Computed values

Calculations on Li4AgAlSn2 in C2/m, #12 with DFT-LDA yield a density of states within about 0.2 eV of the Fermi energy of 0.252 states/eV per atom.

Calculations on GaBNP in P3m1, #156 with optB88-vdW yield a density of states within about 0.2 eV of the Fermi energy of 0.155 states/eV per atom and an average Fermi velocity of 12.05 10⁵ m/s.

With GGA-PBE, we obtain for hexagonal WC in P-6m2 (-3% biaxial strain in the (0001) plane, other dimensions held) a density of states within about 0.2 eV of the Fermi energy of 0.128 states/eV per atom, a total energy per atom referenced to zero strain of 60.25 meV atom⁻¹ and an average in-plane stress (σ_xx + σ_yy)/2 (tensile > 0) of -32.57 GPa.

Calculations on Li4SnH4 in I4/m, #87 (lattice parameters set to Li4VH4 values) with DFT-LDA yield a density of states within about 0.2 eV of the Fermi energy of 0.168 states/eV per atom.

With GGA-PBEsol, we obtain for LuVO3 in Pm-3m a density of states within about 0.2 eV of the Fermi energy of 0.529 states/eV per atom and an electron spin polarization in an energy window around E_F of 20.10 %.

Calculations on HfTiCSi in Pmn21 (+2.4% biaxial strain in the (001) plane) with GGA-PBE yield a density of states within about 0.2 eV of the Fermi energy of 0.389 states/eV per atom.

Calculations on PtNi3Si4 in Pm, #6 (+0.5% isotropic strain within the (001) plane) with GGA-PBE yield a density of states within about 0.2 eV of the Fermi energy of 0.282 states/eV per atom, a total energy per atom referenced to zero strain of 0.534 meV atom⁻¹ and an average in-plane stress (σ_xx + σ_yy)/2 (tensile > 0) of 1.395 GPa.

With TPSS, we obtain for TaVSe2 in R-3m, #166 (remark: doubtful) a density of states within about 0.2 eV of the Fermi energy of 1.083 states/eV per atom and an average Fermi velocity of 3.411 10⁵ m/s.

With GGA-PBEsol, we obtain for VRu5Co4 in P4/mmm a density of states within about 0.2 eV of the Fermi energy of 1.377 states/eV per atom, an electron spin polarization in an energy window around E_F of -37.85 % and a maximum atom-resolved spin moment of 1.364 Bohr magnetons.

Calculations on Ge2Si in Fm-3m, #225 (lattice parameters set to Pt2Si values) with GGA-PBEsol yield a density of states within about 0.2 eV of the Fermi energy of 0.400 states/eV per atom and an average Fermi velocity of 14.70 10⁵ m/s.

With GGA-PBE, we obtain for NbZr2O6 in Immm, #71 (under an applied pressure of 4 GPa) a density of states within about 0.2 eV of the Fermi energy of 0.612 states/eV per atom.

With r2SCAN meta-GGA, we obtain for ordered Zr0.5Ti0.5PdSi2 in Pm, #6 (+2% isotropic strain within the (100) plane) a density of states within about 0.2 eV of the Fermi energy of 0.269 states/eV per atom, a total energy per atom referenced to zero strain of 5.669 meV atom⁻¹ and an average in-plane stress (σ_xx + σ_yy)/2 (tensile > 0) of 2.890 GPa.

Calculations on Ba2PbSnO6 in P4/mmm, #123 (+0.5% isotropic strain within the (001) plane) with GGA-PBE (remark: doubtful) yield a density of states within about 0.2 eV of the Fermi energy of 0.057 states/eV per atom.

With GGA-PBE, we obtain for Co2NiAl in P-6m2, #187 (remark: doubtful) a density of states within about 0.2 eV of the Fermi energy of 1.204 states/eV per atom.

Calculations on 1T-platinum diselenide in P-3m1, #164 (-3% strain along [1-100], no Poisson relaxation) with PBE+D3(BJ) yield a density of states within about 0.2 eV of the Fermi energy of 0.250 states/eV per atom, a total energy per atom referenced to zero strain of 11.32 meV atom⁻¹ and a uniaxial stress σ (positive in tension) of -6.249 GPa.

With r2SCAN meta-GGA, we obtain for Cd2Bi in P6/mmm (on the lattice of In2Bi) (remark: doubtful) a density of states within about 0.2 eV of the Fermi energy of 0.548 states/eV per atom.

Calculations on TiCr3O6 in R3 with LDA+U (remark: doubtful) yield a density of states within about 0.2 eV of the Fermi energy of 0.450 states/eV per atom, an electron spin polarization in an energy window around E_F of -68.27 % and a maximum atom-resolved spin moment of 3.188 Bohr magnetons.

Calculations on MgAg2 in Fd-3m (on the lattice of MgCu2) with vdW-DF yield a density of states within about 0.2 eV of the Fermi energy of 0.394 states/eV per atom.

With WC, we obtain for NbReB in Fmmm a density of states within about 0.2 eV of the Fermi energy of 0.665 states/eV per atom.

With r2SCAN meta-GGA, we obtain for B2 PtAl in Pm-3m, #221 (-1.5% isotropic strain within the (001) plane) a density of states within about 0.2 eV of the Fermi energy of 0.323 states/eV per atom, a total energy per atom referenced to zero strain of 0.894 meV atom⁻¹ and an average in-plane stress (σ_xx + σ_yy)/2 (tensile > 0) of 0.097 GPa.

Calculations on PtCu3 in C2/m, #12 with GGA-PBEsol yield a density of states within about 0.2 eV of the Fermi energy of 0.362 states/eV per atom and an average Fermi velocity of 6.746 10⁵ m/s.

With GGA-PBEsol, we obtain for PbHg2SSe2 in P-3m1, #164 a density of states within about 0.2 eV of the Fermi energy of 0.169 states/eV per atom.

Calculations on YNi4Al in P-6m2, #187 (+2% biaxial strain parallel to (10-10), zero out-of-plane strain) with GGA-PBE yield a density of states within about 0.2 eV of the Fermi energy of 0.736 states/eV per atom, a total energy per atom referenced to zero strain of 10.60 meV atom⁻¹ and an average in-plane stress (σ_xx + σ_yy)/2 (tensile > 0) of 5.802 GPa.

With r2SCAN+D3(BJ), we obtain for Cu2ZnPbS4 in I-42m, #121 a density of states within about 0.2 eV of the Fermi energy of 0.240 states/eV per atom.